First-principles data

When polar orthorhombic (Pca21) HfO2 with Ce on 6.25% of the cation sites (stress-free, one quasi-random Hf30Ce2O64 cell) is calculated with r2SCAN+rVV10 (remark: not checked against measurements), the mean optical permittivity is 4.88.
When the gas-phase reaction VF3 → VF2 + F is calculated with a collision-limit estimate on CCSD(T)//PBE0-D3(BJ) (remark: not checked against measurements; the program warned about an electronic state), the log10 of an upper bound on the high-pressure rate constant in s⁻¹ (200 °C) is -36.2, the log10 of an upper bound on the high-pressure rate constant in s⁻¹ (300 °C) is -27.1 and the log10 of an upper bound on the high-pressure rate constant in s⁻¹ (400 °C) is -20.7.
When the ligand-exchange pathway from HfCl4 + Si2H6 to HfHCl3 + SiH3SiH2Cl in the gas phase is calculated with ωB97M-V//ωB97X-D3(BJ), the Eckart tunneling factor at the highest transition state (100 °C) is 1, the Eckart tunneling factor at the highest transition state (200 °C) is 1, the Eckart tunneling factor at the highest transition state (300 °C) is 1 and the Eckart tunneling factor at the highest transition state (400 °C) is 1.
We ran ωB97X-D3(BJ) on the encounter complex in the gas-phase protolytic reaction of BCl3 with (CH3)2NNH2 yielding BCl2NHN(CH3)2 and HCl (singlet state) and found that its H-Cl distance (bond that the reaction forms) is 2.43 Å and its H-Cl Mayer bond order (bond that the reaction forms) is 0.06.
When the reaction HCOOH → O2CH* + H* (by O-H scission, opening one of the surface's Si-O bonds) on a-SiO2 with an OH site density of 4.1 sites/nm² (slab cell with a surface area of 1.45 nm²) is calculated with HSE06-D3(BJ)//r2SCAN+rVV10 (remark: r2SCAN+rVV10 missed its lab check on barriers; a lower path may exist; one patch of a glass that a learned potential made; the slab has a lower form), the activation barrier (from the adsorbed state) is 1.29 eV and the transition-state energy (relative to the separated reactants) is 0.39 eV.
We ran PBE0-D3(BJ)//ωB97X-D3(BJ) on gaseous SnH3(NH2) (name: amidotrihydridotin) (remark: not checked against measurements; the ion is at best metastable) and found that its adiabatic electron affinity is -0.23 eV and its anion vertical detachment energy is 0.96 eV.
We ran PBE0-D3(BJ)//ωB97X-D3(BJ) on the appearance of Cl⁺ from gaseous CrOCl3 under electron impact (co-products: CrOCl2 + 2 e⁻) (remark: not checked against measurements) and found that its thermochemical threshold energy at 0 K is 15.13 eV.
When a surface Ru atom (bonded to 9 Ru, and to C and S of the adsorbate; 0.2 Å above the adsorbate-free surface's top heavy atom) beside reacted thiophene (rearranged) on bare (0001)-oriented ruthenium surface (surface concentration Γ = 0.99 nm⁻²) is calculated with r2SCAN on r2SCAN+rVV10 geometries (remark: other products may be lower), the Bader charge of Ru (ground state) is 0.19 e and the Bader charge of Ru (with the core hole, counting its charge) is -0.13 e.
When the reaction [C4H9S]* + Mo(MeCp)(CO)2(NO) → [C4H9S]Mo(MeCp)(CO)(NO)* + CO (Mo(MeCp)(CO)2(NO) = dicarbonyl(methylcyclopentadienyl)(nitrosyl)molybdenum) at a full inhibitor layer of butanethiol (bound by BuSH → C4H9S* + ½ H2; 5.9 per nm²) on Mo (110), bare (1.54 nm² slab cell, gas phase at 10 Pa) is calculated with transition-state theory on optB88-vdW//r2SCAN+rVV10 (remark: not checked against measurements; from a constrained structure, not a true saddle; with estimated vibrations), the log10 of the rate constant of the reaction from the adsorbed state in s⁻¹ (250 °C) is -42.6.
When an unsupported 1.47-nm-thick nanosheet with (110) faces, made of cubic RhAl (Pm-3m) (thickness 7 ML, temperature 300 K, current direction [001]) is calculated with r²SCAN (remark: not checked against measurements), the ballistic conductance per width is 11.0 G₀/nm, the ballistic conductance per cross-sectional area is 0.579 ×10¹⁵ S/m², the ratio to the bulk's ballistic conductance per area is 1.23 and the ratio to the bulk's conductivity (at the same constant relaxation time) is 1.06.
When amorphous Ru80P20 with one added W atom (largest-void insertion with ionic relaxation, mean of the per-site values) is calculated with r²SCAN (remark: a learned potential made the glass), the Bader charge of W (at rest) is 0.98 e, the Bader volume of W (at rest) is 13.0 Å³, the magnetic moment of W (at rest) is 0.0 μB and the distance from W to its nearest atom (at rest) is 2.47 Å.
We ran rev-vdW-DF2 on SiClF3 on tetragonal MoSi2(112) with Si termination (remark: this method missed its lab check on binding energies) and found that its harmonic free energy of adsorption at 10 Pa (200 °C) is 0.88 eV, its harmonic free energy of adsorption at 10 Pa (300 °C) is 1.10 eV and its harmonic free energy of adsorption at 10 Pa (400 °C) is 1.33 eV.
We ran harmonic transition-state theory on r2SCAN+rVV10//rev-vdW-DF2 on the reaction SiH4* → SiH3* + H* on Si-terminated tetragonal WSi2(112) (remark: the same calculation in rev-vdW-DF2 missed its lab check on barriers) and found that its log10 of the forward rate constant in s⁻¹ (200 °C) is 7.4, its log10 of the forward rate constant in s⁻¹ (300 °C) is 8.0, its log10 of the forward rate constant in s⁻¹ (400 °C) is 8.4, its log10 of the backward rate constant in s⁻¹ (300 °C, per site at unit coverages) is -2.6 and its log10 of the reaction probability per collision from the gas (300 °C) is -3.7.
When an O atom (bonded to 3 In; 3.70 Å from the defect) at an O vacancy (charge 0; the missing O was bonded to 3 In; nearest metals In at 1.7 Å, In at 2.0 Å, In at 2.6 Å, Zn at 3.3 Å and In at 3.6 Å) in amorphous In-Ga-Zn oxide (In:Ga:Zn = 3:1:1) is calculated with r²SCAN (remark: not checked against measurements; a learned potential made the glass; with the core hole its sign may differ), the initial-state O 1s binding-energy shift (relative to its element's mean in the defect-free film) is -0.33 eV and the initial-state O 1s binding-energy shift (relative to the same atom without the defect) is -0.21 eV.
We ran PBE0-D3(BJ)//ωB97X-D3(BJ) on the gas-phase dissociative electron attachment e⁻ + CFBr3 → CFBr2 + Br⁻ (remark: not checked against measurements) and found that its thermochemical threshold energy at 0 K is -0.84 eV.
We ran ωB97X-D3(BJ) on gaseous PdO⁺ (quartet, cation of: palladium monoxide) and found that its Hirshfeld charge on the Pd atom is 0.98 e, its Hirshfeld charge on the O atom is 0.02 e, its Hirshfeld spin population on the Pd atom is 1.34 and its Hirshfeld spin population on the O atom is 1.66.
When gaseous WCl2Br3 (name: tribromodichlorotungsten) is calculated with ωB97M-V//ωB97X-D3(BJ), the W 5d share of the orbital emptied by vertical ionization is 62 %, the Br 4p share of the orbital emptied by vertical ionization is 25 %, the Cl 3p share of the orbital emptied by vertical ionization is 10 % and the root-mean-square radius of the orbital emptied by vertical ionization is 1.8 Å.
When the decomposition of chemisorbed or physisorbed Ti(NH2)I3 to surface-bound Ti(NH)I3 and H on N/Ti-terminated TiN(100) is calculated with harmonic transition-state theory on rev-vdW-DF2 (remark: this method missed its lab check on barriers), the log10 of the forward rate constant in s⁻¹ (200 °C) is 0.9, the log10 of the forward rate constant in s⁻¹ (300 °C) is 3.0, the log10 of the forward rate constant in s⁻¹ (400 °C) is 4.5 and the log10 of the backward rate constant in s⁻¹ (300 °C, per site at unit coverages) is 7.7.
We ran ωB97M-V//ωB97X-D3(BJ) on the gas-phase dissociative electron attachment e⁻ + Ge(OH)(dmap) → Ge(OH)⁻ + dmap (dmap: 1-dimethylamino-2-propoxo) (remark: not checked against measurements) and found that its thermochemical threshold energy at 0 K is 3.91 eV.
We ran DD-r2SCAN on Sr on Hf's site in HfO2 (Pca21) (in its lowest form at each charge) (remark: not checked against measurements) and found that its relaxation volume (charge -2, Fermi level at the valence band top) is 14.8 Å³, its relaxation volume (charge -2, Fermi level at the conduction band bottom) is 11.2 Å³, its slope of the formation energy with tensile biaxial strain in the (001) plane (charge -2, Fermi level at the valence band top) is -285 meV/% and its slope of the formation energy with tensile strain under uniaxial stress along [100] (charge -2, Fermi level at the valence band top) is -40 meV/%.
When an O vacancy near the interface of amorphous Al2O3 on amorphous InGa3Zn2O8 (5.0 Å into the amorphous InGa3Zn2O8 from interface 1, at a site bonded to 2 Ga + 2 Zn) is calculated with HISS (remark: one site in one model; includes a wider rearrangement of the stack; not converged with the cell's size; a lower structure may be missing; the same calculation in HSE06 missed its lab check), the effective correlation energy U (charge +1) is -1.04 eV.
When an extra molybdenum atom in porous organosilicate glass (SiCOH) with a 2:3 methyl-to-Si ratio (electron chemical potential at midgap) is calculated with PBEsol on r2SCAN geometries (remark: not checked against measurements; the glass is a bond-switching model; a higher charge may be more stable), the most stable charge state is 1 e.
When an O atom (bonded to 3 Ga; to 2 Ga without the defect; 3.66 Å from the defect) at interstitial H (charge -1; as a hydroxyl; nearest metals Ga at 2.6 Å, Ga at 2.6 Å, Ga at 2.8 Å, Ga at 2.9 Å and Ga at 3.1 Å) in non-crystalline Ga2O3 is calculated with LAK on r2SCAN geometries (remark: such values missed their lab check; a learned potential made the glass; metals trap two of the electrons, and in HSE06 such forms are almost never as stable as charge +1; includes a lasting rearrangement of the glass), the quadrupole coupling C_Q of ¹⁷O is 4.51 MHz.
We ran r2SCAN+rVV10//rev-vdW-DF2 on on Co(0001), the step SiH2OC(CH3)(CHC(CH3)(O))(a) → acac(a) + SiH2(a) (acac: acetylacetonate) (remark: not checked against measurements) and found that its reaction energy (each species adsorbed separately) is 0.24 eV.